When tetragonal BeZnGe2As4 (space group I-42m) is calculated with Boltzmann equation in r2SCAN+rVV10, the wave-like tunneling fraction of the lattice thermal conductivity at 300 K from the Boltzmann transport equation with r2SCAN is 0.30 % and the ⟨Γ/ω⟩ (phonon BTE, r2SCAN, 300 K) is 0.39 %.
We ran r2SCAN on tetragonal BaPd2In2 (space group P4/nmm) and found that its magnetization M is 0.00 Bohr magnetons per atom.
When orthorhombic Mn5Co6Al (space group Cmmm) is calculated with phonons alone in PBEsol, with the spins held in order, at 300 K, the phonon-limited electrical resistivity at 300 K is 28.52 uOhm cm.
When tetragonal Mn2Fe4Ga2C (space group P4/mmm) is calculated with r2SCAN, the B_0 is 127 GPa.
When the perovskite calcium zirconium sulfide (100) surface is calculated with r2SCAN+rVV10, the surface formation energy is 0.83 J/m^2.
We ran r2SCAN on Ni7Si3 (space group C2/m) and found that its magnetization M is 0.00 Bohr magnetons per atom.
When orthorhombic ScMoO4 (space group Pbcn) is calculated with r2SCAN+U, the ρ is 4.92 g/cm^3 and the decomposition energy ΔE_d (compound minus competing phases) is 37 meV/atom.
When Zn2InCr3S8 (space group R-3m) is calculated with r2SCAN, with HSE06's ε∞, the top of the phonon spectrum at Γ with the LO–TO correction applied is 387 cm-1 and the highest principal index of refraction is 2.69.